Al$_{12}$W (space group Im$\bar{3}$, no. 204), r2SCAN structure by LAK -> product of bulk resistivity and electron mean free path, ρ₀λ, for constant mean free path 22.9 ×10⁻¹⁶ Ω m²
L11 CuPt, r2SCAN structure by DFT-r2SCAN -> a-axis ρ₀λ figure of merit in the constant-mean-free-path approximation 6.73 ×10⁻¹⁶ Ω m², c-axis ρ₀λ figure of merit in the constant-mean-free-path approximation 15.3 ×10⁻¹⁶ Ω m², ρ×λ figure of merit (constant mean free path, from the isotropic average of the conductivity tensor) 8.27 ×10⁻¹⁶ Ω m²
MnP-type RhSi by DFT-PBEsol (remark: not checked against measurements) -> a-axis ρ₀λ figure of merit in the constant-mean-free-path approximation 107 ×10⁻¹⁶ Ω m², ρ₀λ product along b (constant mean free path approximation) 17.6 ×10⁻¹⁶ Ω m², c-axis ρ₀λ figure of merit in the constant-mean-free-path approximation 31.0 ×10⁻¹⁶ Ω m², product of bulk resistivity and electron mean free path, averaged over current directions, with constant mean free path 30.5 ×10⁻¹⁶ Ω m²
Ta$_{2}$Se$_{3}$ (space group P2$_{1}$/m, no. 11), r2SCAN structure, axes b < a < c by DFT-HSE06 -> ρ×λ figure of merit (constant mean free path, from the isotropic average of the conductivity tensor) 42.2 ×10⁻¹⁶ Ω m²
CoW$_{3}$B$_{3}$ (space group Cmcm, no. 63), r2SCAN structure, axes a < b < c by r2SCAN with spin–orbit coupling -> a-axis ρ₀λ figure of merit in the constant-mean-free-path approximation 22.1 ×10⁻¹⁶ Ω m², ρ₀λ product along b (constant mean free path approximation) 30.0 ×10⁻¹⁶ Ω m², c-axis ρ₀λ figure of merit in the constant-mean-free-path approximation 19.0 ×10⁻¹⁶ Ω m², ρ×λ figure of merit (constant mean free path, from the isotropic average of the conductivity tensor) 22.8 ×10⁻¹⁶ Ω m²
rocksalt ScSe, r2SCAN structure by DFT-HSE06 (remark: the lattice has imaginary phonons at 295 K in one or more functionals) -> product of bulk resistivity and electron mean free path, ρ₀λ, for constant mean free path 9.52 ×10⁻¹⁶ Ω m²
ε-TaN (space group P$\bar{6}$2m, no. 189), r2SCAN structure by DFT-PBEsol -> a-axis ρ₀λ figure of merit in the constant-mean-free-path approximation 33.2 ×10⁻¹⁶ Ω m², c-axis ρ₀λ figure of merit in the constant-mean-free-path approximation 36.5 ×10⁻¹⁶ Ω m², ρ×λ figure of merit (constant mean free path, from the isotropic average of the conductivity tensor) 34.3 ×10⁻¹⁶ Ω m²
RhHf$_{2}$ (space group Fd$\bar{3}$m, no. 227), r2SCAN structure by DFT-r2SCAN -> product of bulk resistivity and electron mean free path, ρ₀λ, for constant mean free path 22.5 ×10⁻¹⁶ Ω m²